PET-MAD-S 1.6 (machine-learned potential) predicts that Si3Sn in P3m1 (at the lattice parameters of GeSi3) has an elastic constant C44 of 27.80 GPa, a Poisson's ratio (Hill average) of 0.357, a longitudinal speed of sound in a polycrystal of 6.486 km/s, a transverse speed of sound in a polycrystal of 3.056 km/s and an elastic Debye temperature of 372.5 K.
DFT (PBEsol) gives TiLi2Al in Fm-3m an elastic constant C44 of 77.03 GPa, a Poisson's ratio (Hill average) of 0.185, a longitudinal speed of sound in a polycrystal of 7.092 km/s, a transverse speed of sound in a polycrystal of 4.410 km/s and an elastic Debye temperature of 593.9 K.
PET-MAD-S 1.6 (machine-learned potential) predicts that LiPb in P4/mmm has an elastic constant C44 of 11.33 GPa, a Poisson's ratio (Hill average) of 0.368, a longitudinal speed of sound in a polycrystal of 2.484 km/s, a transverse speed of sound in a polycrystal of 1.136 km/s and an elastic Debye temperature of 135.5 K.
MACE-MPA-0 (machine-learned potential) predicts that AlCu9Pt2 in P4/mmm has an elastic constant C44 of 85.96 GPa.